{"formula": "SnSi2Ge3", "sg": "I-4m2", "case": "(001) in-plane biaxial strain of -0.75%", "xc": "DFT-PBE", "energy relative to the unstrained cell [meV/atom]": 1.042, "mean in-plane stress, positive in tension [GPa]": -0.919}